Calculated properties

r2SCAN with half a core hole predicts that an O atom (of a hydroxyl; neighbours Zn at 2.08 Å (which has 4 O), In at 2.18 Å (5 O), In at 2.35 Å (6 O); H at 0.985 Å; 0.99 Å from the defect) at interstitial H (charge +1; as a hydroxyl; nearest metals In at 2.5 Å, In at 2.7 Å, Zn at 2.7 Å, In at 2.9 Å and In at 3.1 Å) in amorphous oxide with a metal composition of In:Ga:Zn = 10:1:1 (remark: such values missed their lab check; a learned potential made the glass) has a change in oxygen K-edge X-ray absorption onset energy from that of the same atom without the defect of 2.43 eV and an O K-edge XANES centroid shift (same atom, with defect minus without) of 1.16 eV.
optB88-vdW//r2SCAN+rVV10 gives tetrakis(dimethylamido)hafnium adsorbed on a full inhibitor layer of butanethiol (bound by BuSH → C4H9S* + ½ H2; 6.1 per nm²), less one molecule per cell, on bare Co(0001) (1.47 nm² cell) (remark: not checked against measurements) an adsorption energy for molecular (undissociated) adsorption, negative if favorable of -0.80 eV.
ωB97M-V//ωB97X-D3(BJ) predicts that the gas-phase dissociation TaCl4(StBu)⁺ → TaCl4 + StBu⁺ (rearranged) (remark: not checked against measurements) has a reaction energy for dissociation at 0 K of 0.39 eV.
rev-vdW-DF2 gives SH substituting for Te in freestanding monolayer 2H-MoTe<sub>2</sub> a q at E<sub>F</sub> = E<sub>VBM</sub> + E<sub>g</sub>/2 of 1 e.
LDA predicts that rutile TiO<sub>2</sub>–SnO<sub>2</sub> with (001) superlattice ordering (5 and 1 cation planes in turn, stress-free, space group Cmcm, the ideal rutile cell's axes a ≤ b, single domain at 0 K and fixed strain) (remark: the same calculation in r2SCAN+rVV10 missed its lab check; the rutile cell can't hold a distortion that may lower it; undoped rutile TiO2 comes out much too soft) has a smallest eigenvalue of the static dielectric tensor of 181, a middle principal value of the diagonalised static permittivity tensor of 218 and a largest principal static dielectric constant of 277.
HSE06 on r2SCAN geometries gives a Zn atom (neighbours O at 1.97, 1.97 and 2.03 Å; H at 1.65 Å; nearest metal In at 2.93 Å; 1.65 Å from the defect) at interstitial H (charge -1; as H on metal; nearest metals Zn at 1.6 Å, In at 1.9 Å, In at 2.9 Å, Zn at 3.1 Å and In at 3.5 Å) in amorphous In-Zn-O with In:Zn = 5:1 (remark: such values missed their lab check; a learned potential made the glass; usually not the lowest form at this charge) a ⁶⁷Zn quadrupole coupling constant (C_Q) of 15.2 MHz and an electric field gradient asymmetry parameter of 0.60.
r2SCAN+rVV10 predicts that the reaction O-H* + HfCp2Cl2 → O-Hf(C5H5)Cl2* + CpH (HfCp2Cl2 = dichlorobis(cyclopentadienyl)hafnium) at a full inhibitor layer of butanethiol (bound by BuSH + OH* → C4H9S* + H2O; 3.3 per nm²), less one molecule per cell, on amorphous HfO<sub>2</sub> with 6.7×10¹⁴ OH/cm² (1.19 nm² of surface per supercell) (remark: not checked against measurements; from a constrained structure, not a true saddle; one patch of a glass that a learned potential made) has an energy of the transition state with respect to the separated reactants of 0.33 eV, a reaction barrier from the adsorbed state of 1.16 eV and a TS energy on the inhibited surface relative to that on the uninhibited surface, each at its best site of 1.04 eV.
r2SCAN+rVV10 gives aluminum and germanium co-doped monoclinic Hf<sub>0.5</sub>Zr<sub>0.5</sub>O<sub>2</sub> (P21/c) on 6.25% and 3.12% of cation sites respectively, with 1.56% of O sites vacant for charge compensation (zero pressure, one Zr<sub>15</sub>Hf<sub>14</sub>Al<sub>2</sub>GeO<sub>63</sub> SQS) (remark: not checked against measurements) a B<sub>VRH</sub> of 210 GPa and a Hill-averaged shear modulus of 89 GPa.